The reaction [S]* + HfCp(NMe2)3 → NMe2* + [S]Hf(C5H5)(NMe2)2* (HfCp(NMe2)3 = (cyclopentadienyl)tris(dimethylamido)hafnium) at a full inhibitor layer of benzenethiol (bound by PhSH → C6H5* + S* + ½ H2; 1.9 per nm²) on Ru (0001), bare (lateral cell area: 1.57 nm²) was studied in r²SCAN+rVV10 (remark: not checked against measurements; from a constrained structure, not a true saddle), where its ETS − E(separated reactants) equals 0.98 eV and its activation barrier from the adsorbed state equals 1.94 eV.
The reaction [C6H6N]* + AlMe2(OiPr) → Me* + [C6H6N]AlMe(OiPr) (AlMe2(OiPr) = isopropoxodimethylaluminium) at a full inhibitor layer of aniline (bound by aniline + OH* → C6H6N* + H2O; 4.5 per nm²) on a-Al₂O₃ (7.2 OH/nm²) (lateral cell area: 1.11 nm²) was studied in optB88-vdW//r²SCAN+rVV10 (remark: not checked against measurements; a higher saddle may lie on the way; an unconfirmed saddle; one patch of a glass that a learned potential made; the slab has a lower form), where its ETS − E(separated reactants) equals 2.27 eV and its activation barrier from the adsorbed state equals 2.97 eV.